- CsAs$_{4}$O$_{6}$F in C2/m, #12: r2SCAN+rVV10 energy of formation -1.56 eV/atom